Within PBE+D3(BJ), MgSnO2 (Imma) is found to have a distance from Mg to its farthest first-shell neighbor of 2.002 Å.
LiMgN (Pnma) (-3% biaxial strain in the (100) plane) was studied in DFT-PBEsol, where its distance from Mg to its farthest first-shell neighbor equals 2.161 Å and its lattice strain Δd/d_0 of the (100) planes equals 1.663 %.